DFT results

With r2SCAN+rVV10, we obtain for Cs2RbH3 (space group I4/mmm) a computed direct gap E$_g$^dir of 2.69 eV.